Simulation summary

| compound | case | functional | remark | nuclear quadrupole coupling constant C_Q of ¹⁷O [MHz] |
|---|---|---|---|---|
| amorphous Ga-Zn oxide (Ga:Zn = 2:1) | O atom (bonded to 2 Ga and 2 Zn; to 2 Ga and 1 Zn without the defect; 2.89 Å from the defect) at an O vacancy holding one H (charge -1; as H on metal; the missing O was bonded to 3 Ga; nearest metals Ga at 1.8 Å, Ga at 2.4 Å, Ga at 2.5 Å, Ga at 2.6 Å and Zn at 3.0 Å) | HSE06 on r2SCAN geometries | such values missed their lab check; a learned potential made the glass; metals trap two of the electrons, and in HSE06 such forms are almost never as stable as charge +1 | 2.73 |